Simulation summary

Calculations on orthorhombic CsDyZnTe$_{3}$ (Cmcm) with r2SCAN+rVV10 yield an average second-order on-site IFC of Cs atoms of 26 N/m, an average second-order on-site IFC of Dy atoms of 98 N/m, an average second-order on-site IFC of Zn atoms of 73 N/m and an average second-order on-site IFC of Te atoms of 87 N/m.
With r2SCAN+rVV10, we obtain for tetragonal KAlTe$_{2}$ (I4/mcm) (calculated at 600 K) a κ$_{L}$ of 1.1 W/(m·K), a κ$_{L}$ (isotopically pure) of 1.1 W/(m·K), a phonon thermal conductivity κ$_{ph}$ in grains of size 100 nm of 0.94 W/(m·K), a thermal diffusivity due to phonons of 0.86 mm²/s, a ρc_v of 1.29 MJ/(m³ K) and a heat-capacity-weighted mean anharmonic linewidth relative to frequency (%) of 3.9.
Calculations on Rh2P (Fm-3m) with r²SCAN yield a distance between the nearest rhodium and phosphorus atoms of 2.38 angstrom.
Calculations on tetragonal Sr$_{2}$TaVO$_{6}$ (I4/m) with r2SCAN+U yield a computed band gap of 0.77 eV.
With r²SCAN, we obtain for monoclinic La$_{2}$OSe$_{2}$ (P2$_{1}$/c) an average second-order on-site IFC of La atoms of 134 N/m, an average second-order on-site IFC of O atoms of 100 N/m and an average second-order on-site IFC of Se atoms of 85 N/m.
With r2SCAN+U, we obtain for rhombohedral Sr$_{3}$Ni$_{2}$O$_{6}$ (R$\bar{3}$c) a r.m.s. amplitude of thermal vibration of Sr along the c-axis at T = 298 K of 0.074 angstrom, an rms vibrational amplitude of strontium in a direction perpendicular to c at 298 K of 0.071 angstrom, a r.m.s. amplitude of thermal vibration of Ni along the c-axis at T = 298 K of 0.062 angstrom, an rms vibrational amplitude of nickel in a direction perpendicular to c at 298 K of 0.069 angstrom, a r.m.s. amplitude of thermal vibration of O along the c-axis at T = 298 K of 0.075 angstrom and an rms vibrational amplitude of oxygen in a direction perpendicular to c at 298 K of 0.077 angstrom.
With r²SCAN, we obtain for orthorhombic DyCuS$_{2}$ (Pnma) (calculated at 300 K) a frequency ω at which the normalized cumulative κ$_{L}$ reaches 50% of 37 cm^-1 and a frequency ω at which the normalized cumulative κ$_{L}$ reaches 90% of 81 cm^-1.
With r²SCAN, we obtain for orthorhombic CuRhSnS$_{4}$ (Imma) (calculated at 300 K) a median mean free path Λ of thermal energy carriers of 100 nm, a median velocity of the phonons responsible for heat conduction of 2.7 km/s and a median lifetime of the phonons responsible for heat conduction of 35 ps.
With r2SCAN+rVV10, we obtain for monoclinic PdGeSeS$_{2}$ (C2/m) (calculated at 600 K) a 50% quantile of the κ$_{L}$-weighted phonon frequency distribution for a 100 nm grain size of 67 cm^-1 and a 90% quantile of the κ$_{L}$-weighted phonon frequency distribution for a 100 nm grain size of 134 cm^-1.
Calculations on trigonal Ba$_{3}$Ge$_{6}$O$_{9}$N$_{4}$ (P3) (calculated at 600 K) with r²SCAN yield a κ$_{L}$ of 1.1 W/(m·K), a κ$_{L}$ (isotopically pure) of 1.1 W/(m·K), a phonon thermal conductivity κ$_{ph}$ in grains of size 100 nm of 0.98 W/(m·K), a thermal diffusivity due to phonons of 0.44 mm²/s, a ρc_v of 2.41 MJ/(m³ K) and a heat-capacity-weighted mean anharmonic linewidth relative to frequency (%) of 6.1.
With r2SCAN + spin-orbit coupling, we obtain for positive charge carriers (holes) in wadeite (K$_{2}$ZrSi$_{3}$O$_{9}$) (remark: The holes are so heavy that they may hop rather than move in bands, which the calculation assumes) a Seebeck coefficient (1e+18 cm⁻³ doping, 900 K) of 867 uV/K, a Seebeck coefficient (1e+19 cm⁻³ doping, 900 K) of 669 uV/K, a Seebeck coefficient (1e+20 cm⁻³ doping, 900 K) of 471 uV/K and a Seebeck coefficient (1e+21 cm⁻³ doping, 900 K) of 272 uV/K.
Calculations on positive charge carriers (holes) in rhombohedral ordered Cd$_{0.5}$Zn$_{0.5}$Se$_{0.5}$S$_{0.5}$ (R3m) with HSE06 + spin-orbit coupling yield a Seebeck coefficient (1e+18 cm⁻³ doping, 900 K) of 637 uV/K, a Seebeck coefficient (1e+19 cm⁻³ doping, 900 K) of 440 uV/K, a Seebeck coefficient (1e+20 cm⁻³ doping, 900 K) of 254 uV/K and a Seebeck coefficient (1e+21 cm⁻³ doping, 900 K) of 114 uV/K.